First-principles data

Formula  Symmetry  Case  Functional  Remark  Result
HfTa2Si6  C222  -  PBEsol  -  N(E) within ~0.4 eV of EF 0.233 states/eV per atom
CrSiTe3  R-3  sheet, 1 layer  LDA  -  electron affinity 4.72 eV
(101̄0) NiAs-type VP surface  P6₃/mmc  5.3 Å film  r2SCAN  -  N(E) within ~0.2 eV of EF 0.905 states/eV per atom
Cr  -  (111)-oriented film, about 11 Å thick  r2SCAN  -  N(E) within ~0.2 eV of EF 0.934 states/eV per atom
molybdomenite (PbSeO₃)  -  (001) slab, 6.4 Å film  PBE  -  mean nearest-neighbor separation 1.877 Å; separation of the film's two opposite outermost atomic planes 4.654 Å; shortest interatomic distance 1.676 Å
L11 NiCu  R-3m  Au substituting for Cu, 25% Au  TPSS  -  N(E) within ~0.4 eV of EF 1.078 states/eV per atom; largest local spin magnetic moment μ_spin 0.336 μ_B
ordered Sn₀.₂₅Ge₀.₅Si₀.₂₅O₂  Pm  -  PBE  doubtful: it includes the strain energy of another functional's geometry  E_mix (ref. Ge₃SiO₈ and Sn₃SiO₈, both P2/m) 27.98 meV per atom
GeO₂  -  (001)-oriented film, about 7 Å thick  PBE  -  ionization potential (IP) 7.00 eV